1. slab model of the orthorhombic Pca21 HfO2 (011) surface (free-standing, 6 cation layers), polar axis along c, 1×2 supercell, 1 O²⁻ transferred from the negative to the positive surface per 74 Å²: HSE06 on r²SCAN+rVV10 geometries (remark: not checked against measurements) surface energy per unit area (mean of both faces) 1.6 J/m2, energy above the bulk monoclinic (P21/c) polymorph 685.7 meV per cation, energy of the parent bulk crystal relative to the bulk monoclinic (P21/c) phase 72.4 meV per cation, per-pair energy of adding charges to the surfaces of the bare film (negative means energetically favourable) -1.926 eV, vacuum level step across the film (positive-polarization side minus negative-polarization side) -0.69 eV, ionization energy shift with respect to the bare film (referenced to the bulk band edge, average of both faces) -0.07 eV
2. a free-standing (100) film of 5 cation layers cut from polar orthorhombic (Pca21) ZrO2, polar axis c, bare: PBEsol on r²SCAN+rVV10 geometries (remark: not checked against measurements; it may have no barrier to the lower form; only metastable) surface energy per unit area (mean of both faces) 1.4 J/m2, energy above the bulk monoclinic (P21/c) polymorph 516.0 meV per cation, magnitude of the vacuum-level offset between the two faces 0.01 eV
3. a free-standing (010) film of 6 cation layers cut from polar orthorhombic (Pca21) Hf0.5Zr0.5O2, polar axis c, Hf and Zr in alternate planes, with 2 HF taken up on each face per 27 Å² cell: HSE06 on r²SCAN+rVV10 geometries (remark: not checked against measurements) surface energy per unit area (mean of both faces, relative to the crystal and free HF at 0 K) -0.8 J/m2, E_form from bulk monoclinic P21/c and free molecular HF at 0 K -165.2 meV per cation, energy of the parent bulk crystal relative to the bulk monoclinic (P21/c) phase 66.5 meV per cation, E_ads per HF on the clean slab (negative if exothermic) -2.211 eV